{"compound": "trigonal Zn3S2Se (11-20) surface", "space_group": "P3m1", "system": "5.8 Å thick", "method": "GGA-PBEsol", "E_vac − E_CBM [eV]": 3.72}
{"compound": "BiSbTe3", "system": "Bi(Sb) (q = 0) in a sheet, 20-atom host supercell", "method": "GGA-PBE", "E_vac − E_CBM [eV]": 4.40}
{"compound": "Bi3SbSe3Te3", "space_group": "Cm", "system": "sheet, 2 layers", "method": "PBE+D3(BJ)", "remark": "doubtful", "E_vac − E_CBM [eV]": 4.63}
{"compound": "AlBN2", "space_group": "Cm", "system": "(010) surface, 6.8 Å film", "method": "LDA", "E_vac − E_CBM [eV]": 2.92}
{"compound": "rhombohedral Hg2PBr (11-20) surface", "space_group": "R3m", "system": "6.5 Å thick", "method": "GGA-PBE", "E_vac − E_CBM [eV]": 3.92}
{"compound": "orthorhombic TiO2 (010) surface", "space_group": "Pnma", "system": "5.7 Å thick", "method": "PBE+U", "E_vac − E_CBM [eV]": 4.02, "lab value": "TiO2 (phase not stated): electron affinity 3.9 eV"}
{"compound": "monoclinic AgInI4", "space_group": "P2/m", "system": "2D slab, number of layers: 1", "method": "r²SCAN", "E_vac − E_CBM [eV]": 4.80}
{"compound": "Ga2Ge2O7", "space_group": "C2/c", "system": "(001) surface, 9.3 Å film", "method": "SCAN", "E_vac − E_CBM [eV]": 4.54}
{"compound": "rocksalt PbS (001) surface", "system": "5.9 Å thick", "method": "GGA-PBE", "E_vac − E_CBM [eV]": 2.61, "lab value": "PbS (Fm-3m): electron affinity 4.6 eV (300 K)"}
{"compound": "monoclinic Sn3S2Se4", "space_group": "C2/m", "system": "2D slab, number of layers: 1", "method": "r²SCAN", "E_vac − E_CBM [eV]": 5.18}
{"compound": "zincblende SnC (110) surface", "space_group": "F-43m", "system": "d_slab = 9.0 Å, hydrogen termination", "method": "r²SCAN", "E_vac − E_CBM [eV]": 2.59}
{"compound": "ZrO2", "system": "thin (100)-oriented layer, with a thickness of about 7 Å", "method": "GGA-PBE", "E_vac − E_CBM [eV]": 3.90}